First-principles data

| compound | case | functional | remark | energetically favored charge state with EF at the VBM of silicon [e] | stable charge state at the Si CBM [e] |
|---|---|---|---|---|---|
| near-interface V_O plus N for SiO2 on Si(001) (interface model 3) | distance from interface 1 into the Si: 0.3 Å | HISS | one site in one model; shallow levels aren't counted; includes a wider rearrangement of the stack; its depth differs with its charge | 1 | -1 |